{"formula": "2H-aluminum nitride", "case": "(11-20) plane strained biaxially by +2.4%", "xc": "PBE+D3(BJ)", "energy relative to the unstrained cell [meV/atom]": 14.34, "mean in-plane stress, positive in tension [GPa]": 9.491}
{"formula": "silver chromite", "sg": "C2/m", "case": "(010) plane strained biaxially by +1.5%", "xc": "SevenNet-l3i5 (machine-learned potential)", "remark": "doubtful", "energy relative to the unstrained cell [meV/atom]": 4.518, "mean in-plane stress, positive in tension [GPa]": 3.804}
{"formula": "Ni3AgCu2Bi2", "sg": "Pmm2", "xc": "DFT-LDA", "density of states within about 0.2 eV of the Fermi level [states/eV per atom]": 0.624}
{"formula": "Au5HCl4", "sg": "I4/mmm", "xc": "PET-OMat-S (machine-learned potential)", "remark": "doubtful: it includes the strain energy of another functional's geometry", "formation energy [eV per atom]": -0.13}
{"formula": "MnZnO3", "sg": "R32", "case": "(0001) plane strained biaxially by -3%", "xc": "GGA-PBEsol", "remark": "doubtful", "hole mass (harmonic mean over directions) [m_e]": 3.179, "energy relative to the unstrained cell [meV/atom]": 19.30}
{"formula": "W3MoSe8", "sg": "P-6m2", "case": "+2% strain applied along the [11-20] axis", "xc": "GFN1-xTB (tight binding)", "mean electron effective mass [electron masses]": 1.04}
{"formula": "FeCo4", "sg": "I4/mmm", "case": "+2% strain applied along the [100] axis", "xc": "DFT-LDA", "density of states within about 0.2 eV of the Fermi level [states/eV per atom]": 1.123, "spin polarisation near the Fermi level [%]": -47.18, "largest spin moment on one atom [μB]": 2.456}
{"formula": "CdPbSe2", "sg": "P4mm", "case": "pressurized to 4 GPa", "xc": "r2SCAN+rVV10", "lattice constant a [Å]": 5.136, "lattice constant c [Å]": 3.730, "density [g/cm³]": 8.062, "mean distance to the nearest neighbour [Å]": 2.759, "shortest distance from Se to its first shell of neighbours [Å]": 2.675, "longest distance from Se to its first shell of neighbours [Å]": 2.675}
{"formula": "Cu2OS", "sg": "P-6m2", "case": "pressurized to 10 GPa", "xc": "GGA-PBEsol", "lattice constant a [Å]": 3.068, "lattice constant c [Å]": 5.386, "density [g/cm³]": 6.626, "mean distance to the nearest neighbour [Å]": 2.187, "mean distance from the Cu site to its 8 nearest neighbours [Å]": 2.344}
{"formula": "GaAl3O6", "sg": "R3", "case": "-1.5% biaxial strain in the (11-20) plane", "xc": "GGA-PBEsol", "mean electron effective mass [electron masses]": 0.39}
{"formula": "In2Ga3YN6", "sg": "P3m1", "case": "(0001) plane strained biaxially by -1.5%", "xc": "PET-MAD-S 1.6+D3(BJ) (machine-learned potential)", "volume [Å³ per atom]": 13.5}
{"formula": "BiSb3Te6", "case": "sheet, +2% biaxial strain in its plane", "xc": "GGA-PBEsol", "energy relative to the unstrained cell [meV/atom]": 5.490, "mean in-plane stress, positive in tension [N/m]": 1.382}
{"formula": "Fe5Co4Mn", "sg": "P4/mmm", "xc": "GGA-PBEsol", "net magnetic moment [μB per atom]": 2.07}
{"formula": "In4Al2P3As3", "sg": "P3m1", "xc": "SevenNet-l3i5 (machine-learned potential)", "elastic constant C44 [GPa]": 25.58, "Poisson's ratio (Hill average)": 0.284, "Vickers hardness (empirical estimate) [GPa]": 4.519, "longitudinal speed of sound in a polycrystal [km/s]": 4.739, "transverse speed of sound in a polycrystal [km/s]": 2.603, "elastic Debye temperature [K]": 291.5}
{"formula": "Sb2S3", "case": "sheet, +1.5% biaxial strain in its plane", "xc": "HSE06@PBE", "electron affinity [eV]": 4.03}
{"formula": "HfSnO4", "sg": "Cmmm", "case": "(001) plane strained biaxially by +0.8%", "xc": "GGA-PBE", "energy relative to the unstrained cell [meV/atom]": 1.491, "mean in-plane stress, positive in tension [GPa]": 2.525}
{"formula": "NbW2Si6", "sg": "Fmmm", "case": "uniaxial strain ∥ [001]: +2%, transverse dimensions constant", "xc": "GGA-PBE", "density of states within about 0.2 eV of the Fermi level [states/eV per atom]": 0.270}
{"formula": "Zn2SnSiO6", "sg": "R3", "case": "-2.4% biaxial strain in the (0001) plane", "xc": "rigid-ion Morse (force field)", "energy relative to the unstrained cell [meV/atom]": 16.52, "mean in-plane stress, positive in tension [GPa]": -11.29}
{"formula": "Mg4CdZnO6", "sg": "P2/m", "case": "at 12 GPa", "xc": "GGA-PBEsol", "volume [Å³ per atom]": 9.4}
{"formula": "ZrTi3O8", "sg": "P-4m2", "xc": "rigid-ion Morse (force field)", "volume [Å³ per atom]": 12.2}
{"formula": "TiFePdSi2", "sg": "I-4m2", "xc": "PET-OMat-S (machine-learned potential)", "elastic constant C44 [GPa]": 52.56, "Poisson's ratio (Hill average)": 0.342, "longitudinal speed of sound in a polycrystal [km/s]": 6.204, "transverse speed of sound in a polycrystal [km/s]": 3.042, "elastic Debye temperature [K]": 419.9}
{"formula": "Sr2RuO2S2", "sg": "Imm2", "case": "+0.5% strain applied along the [001] axis", "xc": "GGA-PBE", "longest distance from O to its first shell of neighbours [Å]": 2.010, "mean transverse strain [%]": -0.111}
{"formula": "HfTiO4", "sg": "P4/mmm", "case": "on the lattice of HfZrO4", "xc": "GW (G0W0@PBE)", "calculated band gap [eV]": 2.45, "measured": "HfTiO4 (orthorhombic, Pbcn): optical gap 3.42 eV (nanostructure, nanocrystalline sputtered film, allowed indirect transition, optical transmission)"}
{"formula": "CdZnSn2O6", "sg": "R3", "case": "+3.38% shear strain between [1-100] and [0001]", "xc": "HSE06@PBE", "calculated smallest direct gap [eV]": 3.042}
{"formula": "tantalum phosphide", "sg": "I4_1md", "case": "-1.6% strain applied along the [100] axis", "xc": "PET-OMAD-S (machine-learned potential)", "volume [Å³ per atom]": 15.4}
{"formula": "HfZrSe4", "sg": "P-4m2", "xc": "GGA-PBE", "volume [Å³ per atom]": 24.2}
{"formula": "InP", "sg": "P63mc", "case": "on the lattice of InAs", "xc": "GGA-PBEsol", "shear modulus (Hill average) [GPa]": 30.43, "Young's modulus (Hill average) [GPa]": 72.61, "elastic constant C11 [GPa]": 84.00, "elastic constant C12 [GPa]": 21.89, "elastic constant C13 [GPa]": 12.37, "elastic constant C33 [GPa]": 93.50, "measured": "unstrained InP (F-43m): Young's modulus 89 GPa; unstrained InP (zincblende, F-43m): shear modulus 36.5 GPa (isotropic polycrystal average)"}
{"formula": "Cd2Hg6S7Se", "sg": "Cm", "xc": "PET-OMAD-S (machine-learned potential)", "volume [Å³ per atom]": 25.6}
{"formula": "rubidium fluoride", "case": "sheet", "xc": "DFT-LDA", "calculated band gap [eV]": 5.08}
{"formula": "Pb6S3SeTe2", "sg": "C2/m", "xc": "GGA-PBE", "bulk modulus [GPa]": 46}
{"formula": "NbOBrI", "case": "sheet", "xc": "GGA-PBEsol", "mean electron effective mass [electron masses]": 0.60}
{"formula": "RuFe3Si4", "sg": "R3", "xc": "GGA-PBEsol", "lattice constant a [Å]": 6.337, "lattice constant c [Å]": 7.786, "density [g/cm³]": 7.008, "mean distance to the nearest neighbour [Å]": 2.282, "shortest distance from Si to its first shell of neighbours [Å]": 2.271, "longest distance from Si to its first shell of neighbours [Å]": 2.868}